Calculated properties

indium gallium oxide (amorphous, 1 In per 5 Ga), In atom (with a share of the trapped electrons; neighbours O at 2.14, 2.16, 2.29 and 2.41 Å; nearest metal Ga at 2.66 Å; 1.81 Å from the defect) at an O vacancy (charge 0; the missing O was bonded to 1 In and 2 Ga; nearest metals In at 1.8 Å, Ga at 1.8 Å, Ga at 3.0 Å, Ga at 3.1 Å and Ga at 3.5 Å) / r²SCAN (remark: a learned potential made the glass) / n_s(defect) − n_s(no defect) within the same atom's sphere 0.12